At the PBEsol level, a two-dimensional structure of WNbSTe3 (remark: doubtful) shows a work function of 4.84 eV.

According to PW91, a two-dimensional structure of cadmium oxide has a work function of 4.56 eV.

At the WC level, a two-dimensional structure of niobium diselenide (-1% uniaxial strain along a shortest lattice vector) shows a work function of 5.62 eV.

According to r²SCAN, a two-dimensional structure of TaWSe2S2 (remark: doubtful) has a work function of 5.64 eV.

At the PBE level, a two-dimensional structure of AuSb (remark: doubtful) shows a work function of 4.08 eV.

According to r²SCAN, a sheet of IrO2 has a work function of 6.67 eV.

According to PBEsol, a sheet of BiNbSe4 (+1.5% uniaxial strain in its plane, at right angles to a shortest lattice vector, other dimensions held) has a work function of 5.55 eV.

At the LDA level, a sheet of NbSSe (+1.5% uniaxial strain in its plane, at right angles to a shortest lattice vector) (remark: doubtful) shows a work function of 5.89 eV.

At the PBEsol level, a sheet of FeSe (+1% biaxial strain in its plane) (remark: doubtful) shows a work function of 4.45 eV.

According to PBEsol, a two-dimensional structure of TaWTe4 has a work function of 4.96 eV.

According to PBE, a two-dimensional structure of ZrSn2STe4Se (remark: doubtful) has a work function of 5.41 eV.

According to PBE, a two-dimensional structure of Zr2SSe3 (on the lattice of Mo2SSe3) has a work function of 5.16 eV.

At the r²SCAN level, a sheet of CrSe2 (+2% uniaxial strain in its plane, at right angles to a shortest lattice vector) shows a work function of 6.10 eV.

At the vdW-DF-cx level, a two-dimensional structure of Mo4SSeTe6 (remark: doubtful) shows a work function of 4.92 eV.

According to LDA, a two-dimensional structure of Ta4MoS10 (+3.2% biaxial strain in its plane) has a work function of 6.26 eV.

According to PBEsol, a two-dimensional structure of NbW2S6 (+2.4% uniaxial strain along a shortest lattice vector, other dimensions held) has a work function of 5.80 eV.